Computed values

Calculations on Cu3Nb2O8 (P-1) with vdW-DF-cx (remark: not the ground state; doubtful: it includes the strain energy of another functional's geometry) yield a ΔH_f of -1.86 eV per atom. With GGA-PBEsol, we obtain for As4 Hf1 Rh4 Ti3 (P-43m) a longitudinal sound velocity v_l (polycrystalline) of 5.446 km/s, a polycrystalline transverse sound velocity of 2.669 km/s and an elastic-constant Debye temperature T_D of 347.9 K.